Task: estimate the HSEsol result for a two-dimensional crystal of GeSb2Se4 (remark: doubtful).
Answer: ionization potential (IP) 5.98 eV

Task: estimate the PW91 result for a two-dimensional crystal of MnBi2S2Te2 (remark: doubtful).
Answer: ionization potential (IP) 4.50 eV